First-principles data

| Crystal | Symmetry | Case | Method | Result |
|---|---|---|---|---|
| LaSiTe3 | P2_1/c | - | r2SCAN with the gap of HSE06, with independent particles | film's extinction coefficient k at 365 nm 1.36; film's refractive index n at 365 nm 3.61 |
| AgZn2InTe4 | I-4 | carriers: electrons | HSE06 with spin-orbit coupling where it matters, at 300 K | density-of-states mass of the electrons in HSE06 0.10 mₑ |